Computed values

compound; symmetry; functional; result
Pt6NbMg; No. 123; r2SCAN; "CIE 1976 lightness 82; a* (CIELAB colour) -3; CIELAB b* (+ yellow, − blue) -4; C*ab 5"
Pd5IrSe12; C2/m; r2SCAN+rVV10; "palladium 4d occupation number per atom 8.7; occupied Pd 4d band centre relative to EF -4.04 eV; iridium 5d occupation number per atom 7.6; occupied Ir 5d band centre relative to EF -2.78 eV; selenium 4p occupation number per atom 4.3; occupied Se 4p band centre relative to EF -3.39 eV"
CsS3; No. 2; r2SCAN+rVV10; "electron density-of-states effective mass 1.7 m₀; NC (300 K) 5.3e+19 per cm³; gap to the next-higher conduction band 0.34 eV; hole mass 4.4 m₀; effective hole mass for density of states calculations 4.3 m₀; effective density of states in the valence band at 300 K 2.2e+20 per cm³"
IrGaCa2O6; No. 12; HSE06; "magnitude of the largest Ir magnetic moment within atomic spheres 0.88 μB; magnitude of the largest O magnetic moment within atomic spheres 0.15 μB"